First-principles data

ωB97M-V/SMD//B3LYP-D4 with no outer waters gives aqueous-phase [Co(C10H13N2O8)(H2O)]− (distorted octahedral, quartet, ligand bound by 2 amine N and 3 carboxyl O, protonated at carboxyl O; ligand, in any protonation state: ethylenediaminetetraacetate) a lowest Wiberg bond index (WBI) among the Co–carboxyl O bonds of 0.17, a maximum Co–O(carboxyl) Wiberg bond index (WBI) of 0.20, a minimum WBI(Co–N_amine) of 0.13, a highest Wiberg bond order from Co to the ligand's amine N of 0.17 and a cobalt–water Wiberg bond order (WBO) of 0.16.